crystal & case & functional & C 2p weight in the excess-electron MO of the rearranged anion [%] & Pd 4d weight in the excess-electron MO of the rearranged anion [%] & spatial extent (rms radius) of the excess-electron orbital in the anion at its rearranged geometry [Å] \\
\hline
gaseous Pd(MeCp)(allyl) & name: (allyl)(methylcyclopentadienyl)palladium & ωB97M-V//ωB97X-D3(BJ) & 64 & 32 & 2.4 \\